At the LDA+U, by the generalised Bloch theorem level, CuCl2 in No. 58 shows a spin-spiral stabilisation energy relative to the most stable collinear order (generalised Bloch theorem) of 1.3 meV per magnetic atom and a spin-spiral modulation wavelength with generalized Bloch boundary conditions of 15.0 angstrom.